Calculated properties

r2SCAN run on V_Si close to the interface between nitrided SiO2 and the polar faces of 4H-SiC, 6.4 Å into the 4H-SiC from interface 2, the C face, (000-1), of 4H-SiC against nitrided SiO2, at a site bonded to 4 C (remark: one site in one model; the defect moves or rebonds away from this site; the same calculation in HSE06 missed its lab check) finished: +2/+1 CTL referenced to the 4H-SiC VBM = 0.95 eV, +1/0 CTL referenced to the 4H-SiC VBM = 1.65 eV, 0/-1 CTL referenced to the 4H-SiC VBM = 1.17 eV